Calculated properties

## amorphous InGaZnO4, Zn atom (bonded to 5 O; to 4 O without the defect; 2.70 Å from the defect) at interstitial H (charge -1; as a hydroxyl; nearest metals Zn at 2.4 Å, Ga at 2.4 Å, Zn at 2.7 Å, In at 3.1 Å and In at 3.3 Å)
r2SCAN results
remark: such values missed their lab check; a learned potential made the glass; metals trap two of the electrons, and in HSE06 such forms are almost never as stable as charge +1; includes a lasting rearrangement of the glass
⁶⁷Zn NMR quadrupolar coupling parameter C_Q: -28.9 MHz
electric field gradient asymmetry parameter: 0.70